| Formula | Symmetry | Theory | Result |
|---|---|---|---|
| Rb3KCu2P2 | Pm | HSE06 | calculated Eg^dir 1.86 eV; calculated band gap with SOC 1.85 eV |
| Ba2Cd2As3 (barium cadmium arsenide) | #12 | HSE06 | calculated Eg^dir 0.68 eV; calculated band gap with SOC 0.65 eV |
| NaBa4F10 (sodium barium fluoride) | #12 | r2SCAN | calculated Eg^dir 1.79 eV |
| RbTl3In2Br6 (rubidium thallium indium bromide) | #12 | r²SCAN+rVV10 | calculated Eg^dir 2.21 eV; calculated band gap with SOC 2.06 eV |
| K7O2I2Cl | #139 | HSE06 | calculated Eg^dir 2.45 eV; calculated band gap with SOC 2.44 eV; calculated smallest direct gap including spin–orbit coupling (SOC) 2.44 eV |
| SrHf2F10 (strontium hafnium fluoride) | #15 | HSE06 | calculated Eg^dir 9.04 eV; calculated band gap with SOC 9.02 eV; calculated smallest direct gap including spin–orbit coupling (SOC) 9.02 eV |
| C38H24Co2N6O10 | #2 | HSE06 | calculated Eg^dir 3.35 eV |
| C10H6N2O4 | #2 | HSE06 | calculated Eg^dir 2.87 eV; calculated band gap with SOC 2.84 eV |
| Rb2RhU3O12 (rubidium rhodium uranium oxide) | #166 | HSE06 | calculated Eg^dir 1.58 eV |
| C18H12O14Y2 | #2 | HSE06 | calculated Eg^dir 4.34 eV; calculated band gap with SOC 4.34 eV |
| KAg2RhCl6 (potassium silver rhodium chloride) | #148 | HSE06 | calculated Eg^dir 3.18 eV; calculated band gap with SOC 3.13 eV |
| LaWBO6 | #4 | r2SCAN | calculated Eg^dir 4.71 eV; calculated band gap with SOC 4.35 eV |